Q: What does PBEsol give for the (001) surface of Ni4ZnO5 (Immm) (21.9 Å film) (remark: not the ground state; doubtful: the cells may be in different spin or electronic states, so their differences needn't come from the stated change)?
A: The surface formation energy is 1.19 J/m².

Q: What does HSE06 give for the (100) surface plane of barium terbium niobium oxide Ba2TbNbO6 (No. 87) (5.9 Å film) (remark: doubtful: it includes the strain energy of another functional's geometry)?
A: The surface formation energy is 0.89 J/m².

Task: estimate the HISS result for the intermetallic Ta5W2(0001) surface (No. 166) (6.5 Å film) (remark: doubtful: it includes the strain energy of another functional's geometry).
Answer: surface formation energy 3.91 J/m²

Q: What does HSE06 give for the TaSiP(100) surface (No. 129) (5.1 Å film) (remark: doubtful: it includes the strain energy of another functional's geometry)?
A: The surface formation energy is 2.41 J/m².

Q: What does r2SCAN give for the (100) surface of MnNi3 (I4/mmm) (5.3 Å film)?
A: The surface formation energy is 2.41 J/m².

Q: What does HSEsol give for the (110) surface plane of iridium gallium germanide IrGaGe2 (No. 63) (7.1 Å film) (remark: doubtful: it includes the strain energy of another functional's geometry)?
A: The surface formation energy is 1.48 J/m².

Q: What does PBEsol+SOC give for the intermetallic VNi2Al(110) surface (No. 123) (3.7 Å film)?
A: The surface formation energy is 2.25 J/m².

Task: estimate the vdW-DF-cx result for the intermetallic MoIr2Co(100) surface (No. 139) (7.6 Å film) (remark: doubtful: it includes the strain energy of another functional's geometry).
Answer: surface formation energy 3.74 J/m²

Q: What does r²SCAN+SOC give for the Nb4AlC2P(11-20) surface (No. 187) (7.9 Å film)?
A: The surface formation energy is 2.59 J/m².

Q: What does HSEsol give for the intermetallic SrRhBi(010) surface (No. 11) (11.3 Å film) (remark: doubtful: it includes the strain energy of another functional's geometry)?
A: The surface formation energy is 0.98 J/m².

Task: estimate the PBEsol result for the (11-20) surface plane of silver indium diselenide (AgInSe2) (No. 160) (6.5 Å film).
Answer: surface formation energy 0.29 J/m²

Q: What does SevenNet-l3i5 (machine-learned potential) give for the (001) surface plane of titanium tantalum carbide Ti3Ta2C4 (No. 12) (13.0 Å film)?
A: The surface formation energy is 2.13 J/m².

Task: estimate the HISS result for the (100) surface of YIr2P2 (P4/nmm) (6.1 Å film) (remark: doubtful: it includes the strain energy of another functional's geometry).
Answer: surface formation energy 1.55 J/m²

Task: estimate the EAM (force field) result for the intermetallic TiPdNiAu(100) surface (No. 119) (9.6 Å film).
Answer: surface formation energy 1.40 J/m²

Q: What does HSE03 give for the intermetallic TaGa2Al(100) surface (No. 139) (7.6 Å film) (remark: doubtful: it includes the strain energy of another functional's geometry)?
A: The surface formation energy is 1.78 J/m².

Q: What does HSE03 give for the wurtzite-stannite Ag2ZnGeS4(010) surface (13.9 Å film) (remark: doubtful: it includes the strain energy of another functional's geometry)?
A: The surface formation energy is 0.18 J/m².